Calculated properties

## Si(100)(2×1) with two F atoms per dimer (one on each Si), etch step (*Si)2(*SiF)CF + F2(g) → (*Si)(*SiF)CF2 + *SiF (F2 breaking the C-Si back bond; C in place of the reacting Si atom), simulation cell of 1.18 nm²
r²SCAN+rVV10 results
length of the newly formed C–F bond in the product: 1.35 Å
length of the newly formed Si–F bond in the product: 1.63 Å